Simulation summary

PBEsol run on AgIn₅ (space group P4/mmm) finished: density of states within about 0.2 eV of the Fermi level = 0.449 states/eV per atom
OFR2 run on full-Heusler MnCo₂Al, (111)-plane biaxial strain: +2.4% finished: density of states within about 0.2 eV of the Fermi level = 0.554 states/eV per atom, mean Fermi velocity = 1.721 10⁵ m/s, spin polarisation near the Fermi level = 70.42 %, largest spin moment on one atom = 2.739 μB, energy relative to the unstrained cell = 17.74 meV/atom, mean in-plane stress, positive in tension = 10.73 GPa
vdW-DF3-opt2 run on Ti3C2 (space group P-3m1) finished: density of states within about 0.2 eV of the Fermi level = 0.648 states/eV per atom
optB88-vdW run on LaIr2B2 (space group Fddd) finished: density of states within about 0.2 eV of the Fermi level = 0.447 states/eV per atom
rev-vdW-DF2 run on Y₃As₂Bi (space group P3̄m1) finished: density of states within about 0.2 eV of the Fermi level = 0.225 states/eV per atom
PBEsol run on ZrNi₂Ag₃ (space group P6/mmm), in the ZrNi₂Zn₃ lattice finished: density of states within about 0.2 eV of the Fermi level = 0.562 states/eV per atom, largest spin moment on one atom = 0.000 μB
HSE06 run on YScAu₂Ga₂ (space group P3̄m1), in the YScCu₂Ga₂ lattice finished: density of states within about 0.2 eV of the Fermi level = 0.261 states/eV per atom
HSE06 run on Nb₂Ru₅Ir (space group Amm2) finished: density of states within about 0.2 eV of the Fermi level = 0.825 states/eV per atom
HSE06 run on BePbGe2P4 (space group I-4) finished: density of states within about 0.2 eV of the Fermi level = 0.394 states/eV per atom
HSE06 run on Ti₂N (space group R3̄m), in the Mo₂N lattice finished: density of states within about 0.2 eV of the Fermi level = 0.735 states/eV per atom, mean Fermi velocity = 3.367 10⁵ m/s
optB88-vdW run on LuTaN₂ (space group P6₃/mmc) finished: density of states within about 0.2 eV of the Fermi level = 0.019 states/eV per atom
HISS run on L12 ZrAl3 (space group Pm-3m) finished: density of states within about 0.2 eV of the Fermi level = 0.445 states/eV per atom, mean Fermi velocity = 7.509 10⁵ m/s